Computed values

r²SCAN+rVV10+SOC gives a neutral Ag-on-Mg antisite in tetragonal MgPd2Ag [P4/mmm, no. 123] (32-atom cell) a DOS near EF (about ±0.4 eV) of 0.317 states/eV per atom.
r²SCAN gives Se-site Te (site 3 of 3) in hexagonal NbMo3S2Se6 [P-6m2, no. 187] (1 in 18) (remark: doubtful: it includes the strain energy of another functional's geometry) a substitution energy E_sub of 0.76 eV.